crystal & symmetry & theory & remark & SrCaTi2O6–SrCaSn2O6 mixing energy (I-42m endmembers as reference) [meV atom⁻¹] \\
\hline
SrCaTiSnO6 & No. 82 & rigid-ion Morse (force field) & doubtful: the cell and its end members may not have kept one structure & 0.987 \\